First-principles data

- YBi₂O₄Cl (#123): DFT (r2SCAN) ν_NQR of the highest-frequency ²⁰⁹Bi line 44.6 MHz